Simulation summary

monoclinic ZrO₂ (space group P2₁/c, No. 14), F_O defect, charge 0, spin 1/2, on the O site with 3 Zr at a mean 2.09 Å, about C1 symmetry, nucleus: Zr with 7 O at 2.06 to 2.29 Å, 5.73 Å from the atom with the most spin | r2SCAN on HSE06 geometries (remark: hardly checked against measurements for such a metal; much of the isotropic part may be the PAW potential's error; the isotropic part is numerically unsure by about 3 MHz; the orbital term is left out, and may be large; the isotropic part lacks core polarization; in a test radical the isotropic part was over 25% off the all-electron value) | ⁹¹Zr isotropic hyperfine coupling constant: -5.54 MHz